Calculations on Sn at the Mo(110)/α-quartz SiO₂(0001) coincidence interface with O-terminated SiO₂ (most stable site, solute coverage 1 atom per 1.19 nm², 17:6 coincidence cell, 4.7° rotation, SiO₂ strained -0.9% and -4.3%) with DFT (r2SCAN) (remark: an idealized interface, with no sites tried inside the SiO2; the partner has distorted) yield a shortest Sn-Mo distance from the solute of 2.75 Å, a shortest Sn-O distance from the solute of 3.10 Å, a shortest Sn-Si distance from the solute of 3.50 Å, a Bader charge of the Sn solute of -0.02 e and a Voronoi volume of the Sn solute of 17.6 Å³.